S in place of one Si atom in the top plane of the Si-terminated MnP-type RhSi(011) surface, axes b < a < c | rev-vdW-DF2 (remark: this method missed its lab check on pure metals) | substitutional formation energy E_f (μ_S from gaseous H2S minus H2, μ_Si from bulk solid Si): -0.27 eV
otherwise H-passivated 4H-SiC(000-1) surface with bilayer-high steps, reaction AlCl3(g) → AlCl2* + Cl* (dissociative adsorption; AlCl2 goes to the C atom and Cl to the Si atom) at an atom of a step's edge and the lower terrace's nearest (bare Si and bare C), 2.62 nm² cell | rev-vdW-DF2//r²SCAN+rVV10 (remark: not checked against measurements) | ΔE_ads before reaction (negative if bound): -3.34 eV
Ruddlesden-Popper Sr5Ti4O13, (001) film clamped to the lattice of SrMoO3, space group Cmc21, the ideal Ruddlesden-Popper cell's axes a ≤ b, single domain at 0 K and fixed strain | DFT (PBEsol) (remark: the same calculation in r2SCAN+rVV10 missed its lab check; the cell is polar, so this may be a frozen ferroelectric's response) | large-signal out-of-plane permittivity over ±1 MV/cm: 38.3 | induced OOP polarization at a bias field of 1 MV/cm: 3.30 μC/cm² | stored energy density at an out-of-plane field of 1 MV/cm: 1.65 J/cm³
cluster of 5 Al atoms on a single layer of 1T-PtSe2, lowest form found, unreacted with the surface | DFT (PBEsol) (remark: the same calculation in r2SCAN+rVV10 missed its lab check; rests on an intact structure that is metastable against reacting with the surface) | binding energy per atom relative to isolated adatoms (positive = bound): 0.40 eV | dissociation energy for loss of one atom as an isolated adatom: 0.39 eV | E_form per atom (vs. bulk metal): 1.16 eV | average binding energy per atom of the supported cluster, free-atom reference (positive = bound): 2.65 eV | fragmentation energy into adsorbed clusters of 3 and 2 atoms: 1.10 eV
(001)-oriented anatase TiO2/SnO2 superlattice, 3 and 1 cation planes in turn, stress-free, space group P-4m2, the ideal anatase cell's axes a ≤ b, single domain at 0 K and fixed strain | DFT-LDA (remark: the same calculation in r2SCAN+rVV10 missed its lab check) | dielectric constant perpendicular to the layers from a finite difference between ±1 MV/cm: 17.9 | field-induced out-of-plane polarization at 1 MV/cm: 1.49 μC/cm² | energy storage density at 1 MV/cm perpendicular to the layers: 0.75 J/cm³
the gas-phase dissociation CHFBr⁺ → CHBr⁺ + F | ωB97M-V//ωB97X-D3(BJ) (remark: not checked against measurements) | dissociation energy D_0: 5.57 eV
gaseous RuMeF, name: fluoro(methyl)ruthenium | ωB97X-D3(BJ) | Ru–C distance: 2.075 Å | Ru–F distance: 1.916 Å | angle between the Ru–C and Ru–F bonds: 165 degrees
reaction [Pb(H2O)6]²⁺ + C6H5O7³⁻ ⇌ [Pb(C6H5O7)(H2O)2]⁻ + 4 H2O in aqueous solution, ligand, in any protonation state: citrate | r²SCAN-D4/SMD//B3LYP-D4 with no outer waters (remark: the same calculation in ωB97M-V/SMD missed its lab check; the method's mean absolute error on like measurements is 8.8 log units) | base-10 logarithm of the binding constant K at 25 °C: 20.5
gas-phase dissociative electron attachment e⁻ + AlH2(OiPr) → AlH2 + OiPr⁻ | r²SCAN-D4//ωB97X-D3(BJ) (remark: not checked against measurements) | thermochemical reaction threshold ΔE(0 K): 3.06 eV
alpha-quartz SiO2, carbon substituting for oxygen, charge -1, spin 1/2, about C1 symmetry, nucleus: Si with 3 O at 1.64 to 1.65 Å and 1 C at 1.74 Å, 1.74 Å from the atom with the most spin | DD-PBE0 on HSE06 geometries (remark: the isotropic part lacks core polarization) | ²⁹Si a_iso: 51.8 MHz | anisotropic ²⁹Si hyperfine constant b (A∥ = a + 2b): -3.62 MHz
hydroxylated α-Al2O3(0001) (15.3 bridging OH/nm²), B atom (bonded to 3 Cl, and to O of the surface) of intact adsorbed BCl3, coverage 0.73 per nm² | r²SCAN ΔSCF on r²SCAN+rVV10 geometries (remark: its lab check passed, but had no case like this; a bond of the surface opens) | boron 1s ionisation energy referred to the adsorbate-free surface's vacuum level after calibration against a single measured line: 197.41 eV
Mo(110) with half a monolayer of O adsorbed at three-fold hollows in a (2×1) pattern, surface Mo atom (bonded to O, H and 10 Mo; 1.2 Å below the adsorbate-free surface's top heavy atom) beside reacted Ta(NMe2)5 (split into C8H24N4Ta (on Mo and O) and C2H6N (on Mo)), coverage 0.89 per nm² | r²SCAN on r²SCAN+rVV10 geometries (remark: other products may be lower) | ground-state Bader charge of Mo: 0.35 e | QTAIM charge of Mo in the presence of the core hole, including the hole's charge: -0.09 e